{"formula": "Mg2Ta2O7", "sg": "C2/m", "xc": "MACE-MPA-0 (machine-learned potential)", "B0 [GPa]": 104}
{"formula": "MoSc2O6", "sg": "I-42m", "case": "on the lattice of Lu2MoO6", "xc": "PBEsol", "B0 [GPa]": 90}